Calculated properties

G0W0@ωB97X-D3(BJ)//ωB97X-D3(BJ) run on gaseous SiCl3(OtBu), name: (tert-butoxy)trichlorosilane finished: binding energy of occupied level 7, counted from the highest, with levels of like energy grouped = 12.9 eV, binding energy of occupied level 8, counted from the highest, with levels of like energy grouped = 13.2 eV, binding energy of occupied level 9, counted from the highest, with levels of like energy grouped = 13.6 eV, binding energy of occupied level 10, counted from the highest, with levels of like energy grouped = 14.1 eV, binding energy of occupied level 11, counted from the highest, with levels of like energy grouped = 14.4 eV, binding energy of occupied level 12, counted from the highest, with levels of like energy grouped = 14.9 eV
G0W0@ωB97X-D3(BJ)//ωB97X-D3(BJ) run on gaseous Cu(acac)(PH3), name: (acetylacetonato)(phosphine)copper (remark: not checked against measurements) finished: binding energy of occupied level 7, counted from the highest, with levels of like energy grouped = 10.4 eV, binding energy of occupied level 8, counted from the highest, with levels of like energy grouped = 11.8 eV, binding energy of occupied level 9, counted from the highest, with levels of like energy grouped = 12.5 eV, binding energy of occupied level 10, counted from the highest, with levels of like energy grouped = 12.6 eV, binding energy of occupied level 11, counted from the highest, with levels of like energy grouped = 13.3 eV, binding energy of occupied level 12, counted from the highest, with levels of like energy grouped = 13.9 eV
G0W0@ωB97X-D3(BJ)//ωB97X-D3(BJ) run on gaseous BMe3(NCMe), name: (acetonitrile)trimethylboron finished: binding energy of occupied level 7, counted from the highest, with levels of like energy grouped = 17.1 eV, binding energy of occupied level 8, counted from the highest, with levels of like energy grouped = 17.4 eV, binding energy of occupied level 9, counted from the highest, with levels of like energy grouped = 18.8 eV
G0W0@ωB97X-D3(BJ)//ωB97X-D3(BJ) run on gaseous SnEt2Cl, name: chlorodiethyltin (remark: not checked against measurements) finished: binding energy of occupied level 7, counted from the highest, with levels of like energy grouped = 13.3 eV, binding energy of occupied level 8, counted from the highest, with levels of like energy grouped = 13.7 eV, binding energy of occupied level 9, counted from the highest, with levels of like energy grouped = 14.0 eV, binding energy of occupied level 10, counted from the highest, with levels of like energy grouped = 14.8 eV, binding energy of occupied level 11, counted from the highest, with levels of like energy grouped = 15.5 eV, binding energy of occupied level 12, counted from the highest, with levels of like energy grouped = 15.5 eV
G0W0@ωB97X-D3(BJ)//ωB97X-D3(BJ) run on gaseous AsCl2(OEt), name: dichloro(ethoxy)arsine finished: binding energy of occupied level 7, counted from the highest, with levels of like energy grouped = 12.9 eV, binding energy of occupied level 8, counted from the highest, with levels of like energy grouped = 13.6 eV, binding energy of occupied level 9, counted from the highest, with levels of like energy grouped = 14.2 eV, binding energy of occupied level 10, counted from the highest, with levels of like energy grouped = 14.5 eV, binding energy of occupied level 11, counted from the highest, with levels of like energy grouped = 15.0 eV, binding energy of occupied level 12, counted from the highest, with levels of like energy grouped = 16.4 eV
G0W0@ωB97X-D3(BJ)//ωB97X-D3(BJ) run on gaseous AuBr3, name: gold tribromide (remark: not checked against measurements) finished: binding energy of occupied level 7, counted from the highest, with levels of like energy grouped = 12.0 eV, binding energy of occupied level 8, counted from the highest, with levels of like energy grouped = 12.6 eV, binding energy of occupied level 9, counted from the highest, with levels of like energy grouped = 14.3 eV, binding energy of occupied level 10, counted from the highest, with levels of like energy grouped = 14.9 eV, binding energy of occupied level 11, counted from the highest, with levels of like energy grouped = 15.2 eV, binding energy of occupied level 12, counted from the highest, with levels of like energy grouped = 15.2 eV
G0W0@ωB97X-D3(BJ)//ωB97X-D3(BJ) run on gaseous WBr2, name: tungsten dibromide (remark: not checked against measurements) finished: binding energy of occupied level 7, counted from the highest, with levels of like energy grouped = 12.0 eV, binding energy of occupied level 8, counted from the highest, with levels of like energy grouped = 13.0 eV, binding energy of occupied level 9, counted from the highest, with levels of like energy grouped = 13.3 eV, binding energy of occupied level 10, counted from the highest, with levels of like energy grouped = 23.8 eV
G0W0@ωB97X-D3(BJ)//ωB97X-D3(BJ) run on gaseous GeF(dmamp), name: (1-dimethylamino-2-methyl-2-propoxo)fluorogermanium finished: binding energy of occupied level 7, counted from the highest, with levels of like energy grouped = 12.9 eV, binding energy of occupied level 8, counted from the highest, with levels of like energy grouped = 13.1 eV, binding energy of occupied level 9, counted from the highest, with levels of like energy grouped = 13.3 eV, binding energy of occupied level 10, counted from the highest, with levels of like energy grouped = 13.4 eV, binding energy of occupied level 11, counted from the highest, with levels of like energy grouped = 13.9 eV, binding energy of occupied level 12, counted from the highest, with levels of like energy grouped = 14.1 eV
G0W0@ωB97X-D3(BJ)//ωB97X-D3(BJ) run on gaseous Fe(CO)2(NO), name: dicarbonyl(nitrosyl)iron (remark: not checked against measurements; spin-contaminated) finished: binding energy of occupied level 7, counted from the highest, with levels of like energy grouped = 10.4 eV, binding energy of occupied level 8, counted from the highest, with levels of like energy grouped = 14.4 eV, binding energy of occupied level 9, counted from the highest, with levels of like energy grouped = 14.5 eV, binding energy of occupied level 10, counted from the highest, with levels of like energy grouped = 15.2 eV, binding energy of occupied level 11, counted from the highest, with levels of like energy grouped = 15.4 eV, binding energy of occupied level 12, counted from the highest, with levels of like energy grouped = 15.7 eV
G0W0@ωB97X-D3(BJ)//ωB97X-D3(BJ) run on gaseous W(CO)(PH3), name: carbonyl(phosphine)tungsten (remark: not checked against measurements) finished: binding energy of occupied level 7, counted from the highest, with levels of like energy grouped = 11.5 eV, binding energy of occupied level 8, counted from the highest, with levels of like energy grouped = 11.8 eV, binding energy of occupied level 9, counted from the highest, with levels of like energy grouped = 13.1 eV, binding energy of occupied level 10, counted from the highest, with levels of like energy grouped = 13.1 eV, binding energy of occupied level 11, counted from the highest, with levels of like energy grouped = 13.3 eV, binding energy of occupied level 12, counted from the highest, with levels of like energy grouped = 13.5 eV
G0W0@ωB97X-D3(BJ)//ωB97X-D3(BJ) run on gaseous CoClBr, name: bromochlorocobalt (remark: not checked against measurements) finished: binding energy of occupied level 7, counted from the highest, with levels of like energy grouped = 12.6 eV, binding energy of occupied level 8, counted from the highest, with levels of like energy grouped = 12.7 eV, binding energy of occupied level 9, counted from the highest, with levels of like energy grouped = 14.4 eV, binding energy of occupied level 10, counted from the highest, with levels of like energy grouped = 14.8 eV, binding energy of occupied level 11, counted from the highest, with levels of like energy grouped = 15.5 eV, binding energy of occupied level 12, counted from the highest, with levels of like energy grouped = 15.7 eV
G0W0@ωB97X-D3(BJ)//ωB97X-D3(BJ) run on gaseous Mo(C2Me2)(CO)4, name: (2-butyne)tetracarbonylmolybdenum (remark: not checked against measurements) finished: binding energy of occupied level 7, counted from the highest, with levels of like energy grouped = 14.4 eV, binding energy of occupied level 8, counted from the highest, with levels of like energy grouped = 14.6 eV, binding energy of occupied level 9, counted from the highest, with levels of like energy grouped = 14.8 eV, binding energy of occupied level 10, counted from the highest, with levels of like energy grouped = 15.0 eV, binding energy of occupied level 11, counted from the highest, with levels of like energy grouped = 15.0 eV, binding energy of occupied level 12, counted from the highest, with levels of like energy grouped = 15.2 eV
G0W0@ωB97X-D3(BJ)//ωB97X-D3(BJ) run on gaseous CrO2Br2, name: dibromodioxochromium (remark: not checked against measurements) finished: binding energy of occupied level 7, counted from the highest, with levels of like energy grouped = 13.4 eV, binding energy of occupied level 8, counted from the highest, with levels of like energy grouped = 14.4 eV, binding energy of occupied level 9, counted from the highest, with levels of like energy grouped = 15.0 eV, binding energy of occupied level 10, counted from the highest, with levels of like energy grouped = 15.6 eV, binding energy of occupied level 11, counted from the highest, with levels of like energy grouped = 15.8 eV, binding energy of occupied level 12, counted from the highest, with levels of like energy grouped = 24.7 eV
G0W0@ωB97X-D3(BJ)//ωB97X-D3(BJ) run on gaseous WOBr4, name: tetrabromooxotungsten (remark: not checked against measurements) finished: binding energy of occupied level 7, counted from the highest, with levels of like energy grouped = 13.8 eV, binding energy of occupied level 8, counted from the highest, with levels of like energy grouped = 14.3 eV, binding energy of occupied level 9, counted from the highest, with levels of like energy grouped = 15.0 eV, binding energy of occupied level 10, counted from the highest, with levels of like energy grouped = 15.1 eV, binding energy of occupied level 11, counted from the highest, with levels of like energy grouped = 24.2 eV, binding energy of occupied level 12, counted from the highest, with levels of like energy grouped = 24.8 eV
G0W0@ωB97X-D3(BJ)//ωB97X-D3(BJ) run on gaseous GeCl2(OMe), name: dichloro(methoxo)germanium (remark: not checked against measurements) finished: binding energy of occupied level 7, counted from the highest, with levels of like energy grouped = 12.3 eV, binding energy of occupied level 8, counted from the highest, with levels of like energy grouped = 12.4 eV, binding energy of occupied level 9, counted from the highest, with levels of like energy grouped = 12.6 eV, binding energy of occupied level 10, counted from the highest, with levels of like energy grouped = 12.8 eV, binding energy of occupied level 11, counted from the highest, with levels of like energy grouped = 13.1 eV, binding energy of occupied level 12, counted from the highest, with levels of like energy grouped = 13.5 eV
G0W0@ωB97X-D3(BJ)//ωB97X-D3(BJ) run on gaseous Se(iPr), name: isopropylselenium (remark: not checked against measurements) finished: binding energy of occupied level 7, counted from the highest, with levels of like energy grouped = 14.2 eV, binding energy of occupied level 8, counted from the highest, with levels of like energy grouped = 14.7 eV, binding energy of occupied level 9, counted from the highest, with levels of like energy grouped = 15.3 eV, binding energy of occupied level 10, counted from the highest, with levels of like energy grouped = 16.0 eV, binding energy of occupied level 11, counted from the highest, with levels of like energy grouped = 18.9 eV, binding energy of occupied level 12, counted from the highest, with levels of like energy grouped = 21.1 eV
G0W0@ωB97X-D3(BJ)//ωB97X-D3(BJ) run on gaseous SiF2(NHMe), name: difluoro(methylamido)silicon (remark: not checked against measurements) finished: binding energy of occupied level 7, counted from the highest, with levels of like energy grouped = 15.7 eV, binding energy of occupied level 8, counted from the highest, with levels of like energy grouped = 15.7 eV, binding energy of occupied level 9, counted from the highest, with levels of like energy grouped = 16.4 eV, binding energy of occupied level 10, counted from the highest, with levels of like energy grouped = 17.2 eV, binding energy of occupied level 11, counted from the highest, with levels of like energy grouped = 17.7 eV, binding energy of occupied level 12, counted from the highest, with levels of like energy grouped = 19.3 eV
G0W0@ωB97X-D3(BJ)//ωB97X-D3(BJ) run on gaseous 1-C6H12, name: 1-hexene finished: binding energy of occupied level 7, counted from the highest, with levels of like energy grouped = 14.7 eV, binding energy of occupied level 8, counted from the highest, with levels of like energy grouped = 16.0 eV, binding energy of occupied level 9, counted from the highest, with levels of like energy grouped = 18.6 eV, binding energy of occupied level 10, counted from the highest, with levels of like energy grouped = 19.4 eV
G0W0@ωB97X-D3(BJ)//ωB97X-D3(BJ) run on gaseous Hf(SiH3)(NMe2)3, name: tris(dimethylamido)(silyl)hafnium (remark: not checked against measurements) finished: binding energy of occupied level 7, counted from the highest, with levels of like energy grouped = 14.0 eV, binding energy of occupied level 8, counted from the highest, with levels of like energy grouped = 15.2 eV, binding energy of occupied level 9, counted from the highest, with levels of like energy grouped = 15.5 eV, binding energy of occupied level 10, counted from the highest, with levels of like energy grouped = 15.6 eV, binding energy of occupied level 11, counted from the highest, with levels of like energy grouped = 16.2 eV, binding energy of occupied level 12, counted from the highest, with levels of like energy grouped = 16.5 eV
G0W0@ωB97X-D3(BJ)//ωB97X-D3(BJ) run on gaseous GeHFCl, name: chlorofluorogermyl radical (remark: not checked against measurements) finished: binding energy of occupied level 7, counted from the highest, with levels of like energy grouped = 15.3 eV, binding energy of occupied level 8, counted from the highest, with levels of like energy grouped = 15.3 eV, binding energy of occupied level 9, counted from the highest, with levels of like energy grouped = 15.8 eV, binding energy of occupied level 10, counted from the highest, with levels of like energy grouped = 18.5 eV, binding energy of occupied level 11, counted from the highest, with levels of like energy grouped = 19.1 eV, binding energy of occupied level 12, counted from the highest, with levels of like energy grouped = 25.5 eV
G0W0@ωB97X-D3(BJ)//ωB97X-D3(BJ) run on gaseous Ge(NMe2)3, name: tris(dimethylamido)germanium (remark: not checked against measurements) finished: binding energy of occupied level 7, counted from the highest, with levels of like energy grouped = 12.9 eV, binding energy of occupied level 8, counted from the highest, with levels of like energy grouped = 13.7 eV, binding energy of occupied level 9, counted from the highest, with levels of like energy grouped = 14.8 eV, binding energy of occupied level 10, counted from the highest, with levels of like energy grouped = 15.2 eV, binding energy of occupied level 11, counted from the highest, with levels of like energy grouped = 15.8 eV, binding energy of occupied level 12, counted from the highest, with levels of like energy grouped = 17.2 eV
G0W0@ωB97X-D3(BJ)//ωB97X-D3(BJ) run on gaseous Si(NsBu2), name: (di-sec-butylamido)silicon (remark: not checked against measurements) finished: binding energy of occupied level 7, counted from the highest, with levels of like energy grouped = 12.2 eV, binding energy of occupied level 8, counted from the highest, with levels of like energy grouped = 12.5 eV, binding energy of occupied level 9, counted from the highest, with levels of like energy grouped = 12.5 eV, binding energy of occupied level 10, counted from the highest, with levels of like energy grouped = 13.1 eV, binding energy of occupied level 11, counted from the highest, with levels of like energy grouped = 13.8 eV, binding energy of occupied level 12, counted from the highest, with levels of like energy grouped = 14.1 eV
G0W0@ωB97X-D3(BJ)//ωB97X-D3(BJ) run on gaseous CClBrI, name: bromochloroiodomethyl radical (remark: not checked against measurements) finished: binding energy of occupied level 7, counted from the highest, with levels of like energy grouped = 13.5 eV, binding energy of occupied level 8, counted from the highest, with levels of like energy grouped = 14.6 eV, binding energy of occupied level 9, counted from the highest, with levels of like energy grouped = 15.0 eV, binding energy of occupied level 10, counted from the highest, with levels of like energy grouped = 15.4 eV, binding energy of occupied level 11, counted from the highest, with levels of like energy grouped = 18.7 eV, binding energy of occupied level 12, counted from the highest, with levels of like energy grouped = 19.3 eV
G0W0@ωB97X-D3(BJ)//ωB97X-D3(BJ) run on gaseous RuF3Cl, name: chlorotrifluororuthenium (remark: not checked against measurements; a ground state's spin is unsure) finished: binding energy of occupied level 7, counted from the highest, with levels of like energy grouped = 13.8 eV, binding energy of occupied level 8, counted from the highest, with levels of like energy grouped = 14.0 eV, binding energy of occupied level 9, counted from the highest, with levels of like energy grouped = 14.2 eV, binding energy of occupied level 10, counted from the highest, with levels of like energy grouped = 14.8 eV, binding energy of occupied level 11, counted from the highest, with levels of like energy grouped = 14.8 eV, binding energy of occupied level 12, counted from the highest, with levels of like energy grouped = 15.1 eV